Formula	Symmetry	Method	Result
monoclinic CdC4N2H4Cl2	C2/m	r2SCAN+rVV10	electron mass (at 17° from the normal to the bc plane) 1.2 m_e; electron mass (along b) 2.8 m_e; electron mass (at 17° from c) 2.9 m_e
orthorhombic intermetallic Ti3Ru	Immm	r2SCAN	elastic constant (C44) 88.9 GPa; elastic constant (C55) 85.1 GPa; elastic constant (C66) 58.1 GPa
orthorhombic intermetallic Rh5Zn3	Cmmm	r2SCAN	electrons per atom (filled shells, Rh 4d) 8.5; band centre from the Fermi level (filled shells, Rh 4d) -2.35 eV; electrons per atom (filled shells, Zn 3d) 10; band centre from the Fermi level (filled shells, Zn 3d) -6.84 eV
NiRh2Te2	Ibam	r2SCAN	electrons per atom (filled shells, Ni 3d) 8.9; band centre from the Fermi level (filled shells, Ni 3d) -1.98 eV; electrons per atom (filled shells, Rh 4d) 8.4; band centre from the Fermi level (filled shells, Rh 4d) -2.39 eV; electrons per atom (filled shells, Te 5s) 1.7; band centre from the Fermi level (filled shells, Te 5s) -12.67 eV
SrBeUN3	P21/m	r2SCAN shifted to the HSE06 gap	refractive index at long wavelengths 2.37; electronic permittivity 5.60; refractive index at 589 nm 2.48; birefringence at long wavelengths 0.263; birefringence at 589 nm 0.302; Abbe number 13
Li3CmAs2	P-3m1	r2SCAN	formation energy with spin-orbit coupling -1.093 eV/atom; states at Fermi level with spin-orbit coupling 0.014 per eV per atom
rhombohedral potassium sodium chromium bromide (KNa2CrBr6)	R3	r2SCAN+U+rVV10	energy of formation -1.5 eV per atom
trigonal intermetallic La2Y	P-3m1	r2SCAN	magnetisation 0.088 T; spin polarisation at Fermi level 17 %
tetragonal intermetallic Zr5Pd	P4/mmm	r2SCAN	energy of formation -0.2 eV per atom
Nb2Pd8As	Immm	r2SCAN	interband ε2 (3 eV) 21; interband ε2 (5 eV) 8.9
TlCu3S2	C2/m	HSE06	calculated least direct gap 1.32 eV; calculated band gap with spin-orbit coupling 1.00 eV; calculated least direct gap with spin-orbit coupling 1.24 eV
Sc2Pt2In	P4/mbm	r2SCAN	states at Fermi level with spin-orbit coupling 0.54 per eV per atom